Simulation summary

1. MnCo2Ga8 (space group Cmmm): PBEsol density of states N(E) averaged over approximately EF ± 0.4 eV 0.580 states/eV per atom, spin polarization P close to the Fermi level -15.98 %, G_VRH 55.09 GPa, Young's modulus E in the Hill approximation 141.3 GPa, largest single-site spin moment (m_max) 0.932 μ_B, Poisson's ratio from the Hill-averaged bulk and shear moduli 0.283
2. Ga6Al2N5P3 (space group Cm): r2SCAN density of states N(E) averaged over approximately EF ± 0.4 eV 0.027 states/eV per atom
3. Cu4Ni (space group I4/m): HSE12s density of states N(E) averaged over approximately EF ± 0.4 eV 0.275 states/eV per atom
4. Mg8Bi (space group I4/mmm), neutral Bi vacancy, 72-atom cell: HISS density of states N(E) averaged over approximately EF ± 0.4 eV 0.349 states/eV per atom